With DFT (r2SCAN), we obtain for the Ba-Sr-Cd-Hg compound BaSrCdHg3 (space group R3m, No. 160) an atomic volume of 29.0 Å^3/atom.